A Zn atom (neighbours O at 1.89, 2.00 and 2.07 Å; H at 1.56 Å; nearest metal Zn at 2.71 Å; 1.56 Å from the defect) at an O vacancy holding one H (charge -1; as H on metal; the missing O was bonded to 2 In and 1 Zn; nearest metals In at 1.8 Å, In at 1.9 Å, Zn at 2.2 Å, Ga at 3.3 Å and Zn at 3.5 Å) in amorphous InGaZnO₄ quenched at 3 K/ps was studied in r²SCAN (remark: not checked against measurements; a learned potential made the glass; it may ionize in a larger cell; metals trap two of the electrons, and in HSE06 such forms are almost never as stable as charge +1; without the cell's charged background, about 0.2 eV higher per unit of positive charge; with the core hole its sign may differ), where its Zn 1s binding energy shift in the initial-state approximation, relative to the Zn mean in the pristine film equals 0.56 eV and its initial-state Zn 1s core-level shift (CLS) from the same atom's binding energy in the pristine structure equals 0.50 eV.

Within PBEsol ΔSCF on HSE06 geometries, a Si atom (bonded to 3 O at 1.62 to 1.65 Å and 1 Si at 2.42 Å; 1.6 Å from the defect's centre; 2.6 Å into the amorphous SiO2 from the Si/SiO2 interface at the channel's lower face) at an O vacancy (charge 0; 2.3 Å into the amorphous SiO2 from the SiO2/Hf0.5Zr0.5O2 interface nearest the channel's lower face) in a stack of Hf₀.₅Zr₀.₅O₂/SiO₂ gate stack on Si(001) (remark: atoms' shifts narrowly missed their lab check; one small model of the interface; includes a wider rearrangement of the stack; the frozen core made Si's shifts 12% too large in test molecules; includes this model's interface dipole) is found to have a Si 2p core-level binding-energy shift ΔE_B from the average peak position inside the pristine silicon of 2.70 eV, a silicon 2p chemical shift excluding final-state screening, referred to the average photoemission line inside the Si without the defect of 1.18 eV and a Si 2p final-state shift, referenced to the mean peak position in the interior of the pristine Si of 1.52 eV.

Within r²SCAN, polar o-ZrO₂ with 6.25% of the cations replaced by Ca and 3.12% of the O sites left vacant as compensation ((001) thin film, +2% epitaxial strain, one Zr₃₀Ca₂O₆₂ SQS supercell, lowest unconstrained path found for ferroelectric switching of 32 f.u.) (remark: not checked against measurements; the polar phase is strongly distorted; its saddle is one of uniform reversal) is found to have a barrier height for polarization switching of 16.7 meV per formula unit.

A nearest-neighbor Ga_Al–Oᵢ pair in α-Al₂O₃ (q = -1, S = 1/2, approximately C1 symmetry) was studied in r2SCAN on HSE06 geometries (remark: this charge is never the stable one), where its total spin population on the Al atoms equals -0.02 electrons, its total spin population on the Ga atoms equals 0.00 electrons and its total spin population on the O atoms equals 1.01 electrons.

rutile-phase GeO₂ (space group P42/mnm) with 4.17% of the Ge atoms replaced by Ta (1.5×10²¹ cm⁻³) (neutral dopants arranged periodically, fixed undoped r2SCAN cell, without spin-orbit interaction) was studied in HSE06 on r2SCAN geometries (remark: not checked against measurements), where its second-lowest majority-spin Ta d conduction-band level, mean energy above the VBM equals 6.48 eV, its E_min − E_VBM of the second-lowest majority-spin Ta d level in the conduction band equals 6.42 eV, its maximum energy of the second-lowest majority-spin Ta d level within the conduction band above the VBM equals 6.52 eV, its occupation of the second-lowest majority-spin Ta d level in the CB equals 0.0 % and its share on Ta of the second-lowest majority-spin Ta d level in the conduction band equals 76 %.

A Ga atom (with a share of the trapped electrons; neighbours O at 1.91, 1.93 and 2.00 Å; nearest metal Zn at 2.60 Å; 1.48 Å from the defect) at an O vacancy (charge 0; the missing O was bonded to 1 Ga and 2 Zn; nearest metals Ga at 1.5 Å, Zn at 1.5 Å, Zn at 2.2 Å, Zn at 3.2 Å and Zn at 3.6 Å) in amorphous oxide of Ga and Zn in the atomic ratio 1:5 was studied in LAK ΔSCF on r2SCAN geometries (remark: not checked against measurements; a learned potential made the glass), where its ΔBE(Ga 2p) relative to the Ga mean in the defect-free film equals -0.42 eV.

Within r²SCAN, vacant O site in amorphous In–Si oxide (In:Si = 5:1) (remark: a learned potential made the glass; not checked against measurements; the RPA puts such levels lower in energy; leaves out sites that trap nothing; some of its traps are shallow in r2SCAN, and may ionise in a larger cell) is found to have a std. dev. of the charge-state transition level ε(+2/0) over sites of 0.51 eV, a site-to-site variation (standard deviation) of the +2/0 level, after any energetically favorable hop at each charge of 0.46 eV and a standard deviation over sites of the +2/0 transition level, both charges at one site of 0.53 eV.

Within r²SCAN, polar o-Hf₀.₅Zr₀.₅O₂ with 12.5% of the cations replaced by Y and 3.12% of the O sites left vacant as compensation ((001) film, 0% biaxial strain, one Hf₁₄Zr₁₄Y₄O₆₂ SQS) (remark: not checked against measurements) is found to have a calculated bandgap (counting any defect levels) of 4.2 eV.

the gas-phase proton-transfer reaction WH₃F₃ + H₂ → WH₄F₂ + HF was studied in transition-state theory with Eckart tunneling on ωB97M-V//ωB97X-D3(BJ) (remark: this method missed its lab check on rates), where its log10(k_∞/k_coll) at 100 °C equals -19.4, its log10(k_∞/k_coll) at 200 °C equals -16.1, its log10(k_∞/k_coll) at 300 °C equals -13.9 and its log10(k_∞/k_coll) at 400 °C equals -12.4.

Within HSE06 ΔSCF on r2SCAN+rVV10 geometries, a C atom (in C4H12NO3Si; bonded to 3 H and C; C-C 1.52 Å) of the adsorbed product of the step O-SiH2(NEt2)* + O3 → O-SiH2(NEtCHMe-OOOH)* (earlier: SiH2(NEt2)2 binds at O-H and loses NEt2 as HNEt2) on α-cristobalite SiO2(101) with 4.9 single silanols per nm² (coverage 0.61 per nm²) (remark: not checked against measurements; the product may have lower forms) is found to have a core-level C 1s binding-energy shift relative to C bonded to 3 H and C in gaseous SiH2(NEt2)2 of -0.12 eV.

A Ga atom (bonded to 5 O at 1.85 to 2.33 Å) in a-In–Ga–Zn–O with cation ratio In:Ga:Zn = 2:3:1 (undefected host, quenched structure no. 4) was studied in LAK on r2SCAN geometries (remark: such values missed their lab check; a learned potential made the glass; the sign means little, as η is near 1), where its C_Q (e²qQ/h) of ⁷¹Ga equals -15.8 MHz.

the reaction MoOCl4* → MoOCl3* + Cl* on Si-terminated Mo3Si(110) precovered with 8.9 Si per nm² (1.35 nm² cell) was studied in harmonic transition-state theory on r2SCAN+rVV10//rev-vdW-DF2 (remark: the same calculation in rev-vdW-DF2 missed its lab check on clean surfaces' barriers; no saddle, as the path falls straight to the products; may be too fast, as any rise to the separated fragments isn't counted), where its log10 of the reactive sticking probability at 300 °C equals 0.0.